Computed values

## HfSiO4 in I41/amd, Ru on Hf's site
r2SCAN with HSE06 band edges results
remark: less sure for a partly filled d or f shell; an unsure finite-size correction; the host's gap may be too narrow
transition level above valence band (-2/-4): 6.00 eV
transition level below conduction band (-2/-4): 1.25 eV

## amorphous indium gallium zinc oxide with an atomic ratio of In:Ga:Zn = 1:3:2, Ga atom (neighbours O at 1.80, 1.87 and 1.92 Å; nearest metal Ga at 2.95 Å; 1.87 Å from the defect) with the most spin in its sphere at an O vacancy (charge +1; the missing O was bonded to 1 In, 1 Ga and 1 Zn; nearest metals Zn at 1.7 Å, Ga at 1.9 Å, In at 2.6 Å, Ga at 3.0 Å and Ga at 3.0 Å)
LAK on r2SCAN geometries results
remark: not checked against measurements; a learned potential made the glass; the isotropic part lacks core polarization; this form is never the stable one in HSE06
isotropic ⁶⁹Ga hyperfine coupling: 1737 MHz
principal ⁶⁹Ga hyperfine value (smallest in size): 1666 MHz
principal ⁶⁹Ga hyperfine value (middle in size): 1669 MHz
principal ⁶⁹Ga hyperfine value (largest in size): 1875 MHz

## bis(hexafluoroacetylacetonato)copper adsorbed on α-cristobalite SiO2(101) with 4.9 single silanols per nm², molecular adsorption, coverage 0.61 nm⁻²
ωB97M-V//r2SCAN+rVV10 results
remark: the same calculation in r2SCAN+rVV10 missed its lab check
adsorption energy (negative if bound): -1.32 eV

## AlN, Li-on-Al substitution, -2 charge state, 1 × 10²⁰ defects per cm³, excluding scattering by free carriers, isotropic average
r2SCAN + T-matrix and Boltzmann transport results
remark: this method missed its lab check on dopants that give free carriers
lattice thermal conductivity at 300 K (with only the defect's mass change): 285 W/(m K)